First-principles data

When Ir growth on Ir(111) by thermal ALD, half-cycle A: IrCl(CO)3, half-cycle B: N2O (doses: 10 Pa for 2 s then 100 Pa for 10 s, with 5 s purges) is calculated with a mean-field microkinetic model on RPBE//rev-vdW-DF2 (worse than guessing on published processes) (remark: this model missed its lab check; the model has no sink for the precursor's carbon, so any that stays limits growth; unlimited, CVD-like growth from an endless supply of gas), the net Ir GPC at 200 °C is 0.37 atoms/nm², the net Ir GPC at 300 °C is 19 atoms/nm² and the net Ir GPC at 400 °C is 690 atoms/nm².
We ran a mean-field microkinetic model on r2SCAN+rVV10//rev-vdW-DF2 (worse than guessing on published processes) on IrSi thermal ALD (IrCl(CO)3 → SiH3N(CH3)2 pulse sequence) on IrSi(011) (Si-terminated, b < a < c) (doses: 10 Pa for 2 s then 100 Pa for 10 s, with 5 s purges) (remark: this model missed its lab check; growth from the precursor alone may be false; the model has no sink for the precursor's carbon, so any that stays limits growth; some by-products' volatility is assumed; no growth of IrSi, with solid C favoured; that may be false, as this functional puts deposition too far uphill) and found that its net Ir GPC at 100 °C is 0.00 atoms/nm² and its net Si GPC at 100 °C is 0.00 atoms/nm².